* (0001) face of beta-Si3N4 carrying 6.0 NH2 sites and 6.0 NH sites per nm², band of the Hf-N stretch of NH2 bonded to Hf (mixed with the motion of the slab's own bonds; the higher in wavenumber of 2 such; one mode per cell) at the reacting site before the step N-HfCl(NH2)2* + NH3 → N-Hf(NH2)3* + HCl (earlier: HfCl4 binds at N-H and loses Cl as HCl, then NH3 replaces the grafted group's Cl with NH2, releasing HCl (twice)), 1.5 nm² surface cell: r²SCAN+rVV10 (remark: less sure, as it couples to atoms that were held) weight of the assigned motion in the band 52 %
* 4H-SiC [P63mc], Nb on Si's site, 4H polytype, quasi-cubic (k) Si site, charge -1, 2 unpaired electrons, no free-carrier scattering, averaged over directions: PBEsol (partly with r²SCAN force constants) + T-matrix and Boltzmann transport (remark: the same calculation in r2SCAN missed its lab check on dopants that give free carriers; the defect's scattering is probably a little low; leaves out scattering by the defect's spin or reorientation; rough, as it's largely extrapolated to long waves; rough, as its electronic state depends on the k-points; sensitive to a small gap between the defect's levels) kL (300 K, defect conc. 1e21 cm⁻³) 55.2 W/mK
* amorphous oxide of In and Zn in the atomic ratio 1:2, Zn atom (bonded to 5 O; to 4 O without the defect; 2.47 Å from the defect) at interstitial H (charge -1; as a hydroxyl; nearest metals Zn at 2.5 Å, Zn at 2.5 Å, In at 2.7 Å, In at 2.9 Å and Zn at 3.0 Å): DFT-r2SCAN (remark: not checked against measurements; a learned potential made the glass; it may ionize in a larger cell; metals trap two of the electrons, and in HSE06 such forms are almost never as stable as charge +1; includes a lasting rearrangement of the glass; without the cell's charged background, about 0.2 eV higher per unit of positive charge; with the core hole its sign may differ) Zn 1s XPS binding energy shift (initial-state approximation) referenced to the mean of all Zn sites in the defect-free film 0.24 eV, initial-state contribution to the Zn 1s binding energy shift, referenced to the same atom with no defect present 0.12 eV
* adsorbate-free W (110) facet, C atom (in CH3Al; bonded to 3 H and Al) of the adsorbed product of the step AlMe2* → AlMe* + Me* (earlier: AlMe3 monomer dissociates at its bond to Me), adsorbed at an areal density of 0.88/nm²: r²SCAN ΔSCF on r²SCAN+rVV10 geometries (remark: its lab check passed, but had no case like this; the product may have lower forms; a charge-transfer final state, so the main line may lie higher) C 1s binding energy (referenced to the Fermi level, calibrated to one measured line) 283.35 eV
* cation–anion codoped Pca2₁ ZrO2 (Al on 3.12% of cation sites, Cl on 1.56% of anion sites), fully relaxed, single Zr31AlO63Cl SQS: r²SCAN+rVV10 (remark: not checked against measurements) lattice parameter a 5.295 Å, b 5.063 Å, unit-cell parameter c 5.090 Å
* CH3NC(CH2)NCH3* → CH3NC(CH2)NCH2* + H* step on the (101) face of Al/Cu-terminated θ-CuAl2: optB88-vdW//rev-vdW-DF2 (remark: the same calculation in rev-vdW-DF2 missed its lab check) activation energy from the adsorbed reactant 1.19 eV
* zinc on the hafnium site near the interface of a-HfO2 on a-InGaZn4O7, 7-coordinated site (all O) in amorphous HfO2, 1.7 Å away from interface 1: DFT-r2SCAN (remark: one site in one model; shallow levels aren't counted; includes a wider rearrangement of the stack) stable defect charge at EF − EV = 0, with EV that of a-InGaZn4O7 -1 e, defect charge state with the Fermi level at the conduction band edge of amorphous InGaZn4O7 -2 e
* a Ga dangling bond (backed by three N) near the interface of SiO2 on the polar faces of GaN, 0.7 Å into the GaN from interface 1, the Ga face, (0001), of GaN against SiO2, total charge 0, reaction: among the atoms of Ga-H + H2O, a step that breaks Ga-H and O-H and forms Ga-O, Ga-H and H-H: DFT-HSE06 (remark: one path at one site in one model; not checked against measurements) ΔEIS relative to a lone neutral passivated DB and H2O gas -1.26 eV, ΔE of the final state (reference: passivated site alone at q = 0 and free H2O) -0.25 eV
* HfCp(NMe2)3 adsorbed on hydroxylated monoclinic HfO2(001), with 7.6 bridging OH per nm², associative (non-dissociative) adsorption at 0.95 nm⁻²: r²SCAN+rVV10 (remark: partly dissociated, with a bond stretched by over 18%; at best metastable, as a reacted form is lower in r2SCAN+rVV10) net QTAIM charge of the adsorbate 0.08 e, adsorption-induced vacuum level shift -0.33 eV
* aqueous-phase scission of the molybdenum–oxygen bond in MoO2(OH)-OMoO2OH (a molecular model for MoO3) by the OH⁻ ion, no explicit water beyond the model, etchant concentration 1 mol·L⁻¹, hydrolysis mechanism: ωB97M-V/C-PCM//B3LYP-D4 (remark: this method missed its lab check; the metal has fewer neighbors than in many solids, so may react far more easily than its film; the metal may hold too few waters; with so few waters the barrier may be far off; ωB97M-V's barriers on metals are below measured ones; forms with a further bridge, which can be much lower, were left out) effective activation Gibbs energy at 25 °C (maximum rise above the lowest preceding minimum, reactants included) 26.6 kJ mol⁻¹, base-10 logarithm of the per-bond Eyring rate in s⁻¹ at 25 °C and an etchant concentration of 1 mol L⁻¹ 8.1
* amorphous In-Zn oxide (In:Zn = 2:1), Zn atom (bonded to 4 O; 1.88 Å from the defect) at an O vacancy (charge +2; the missing O was bonded to 1 In and 3 Zn; nearest metals Zn at 1.9 Å, Zn at 2.3 Å, Zn at 2.4 Å, In at 2.5 Å and In at 3.3 Å): LAK on r²SCAN geometries (remark: such values missed their lab check; a learned potential made the glass) ⁶⁷Zn quadrupole coupling constant (C_Q) 22.9 MHz
* acac ligand detachment from Rh(acac)3* to give Rh(acac)2* + acac* on Rh(111) with B preadsorbed at 23.5 × 10¹⁴ atoms/cm², 1.57 nm² cell, acac: acetylacetonate: harmonic transition-state theory on optB88-vdW//rev-vdW-DF2 (remark: the same calculation in rev-vdW-DF2 missed its lab check on clean surfaces' barriers; the layer has a lower arrangement that the search missed; the surface itself rearranges; the search may have missed a lower arrangement of the layer; DFT didn't follow the whole path; may be too fast, as any rise to the separated fragments isn't counted) base-10 logarithm of the reactive sticking coefficient at 300 °C -0.2